Simulation summary

| Formula | Theory | Energy from the start [eV] |
|---|---|---|
| Si: silicon with 4 H added, structure d17113 | PBEsol | -0.23 |